Simulation summary

triclinic Cd5 Te8 Zn3 in P1
functional: r2SCAN
remark: doubtful: it includes the strain energy of another functional's geometry
energy of mixing from ZnTe and CdTe in the I4/m structure: 10.44 meV/atom